First-principles data

RPBE//r2SCAN+rVV10 gives the reaction H(surface) + 1/2 Cl2(g) → Cl(surface) + 1/2 H2(g) on Si(110), H-capped at every top Si atom, with Cl in place of 4.8 H per nm² (A = 1.25 nm² per surface cell) (remark: r2SCAN+rVV10 missed its lab check on metals) a mean energy of reaction for building up this coverage from zero of -1.40 eV.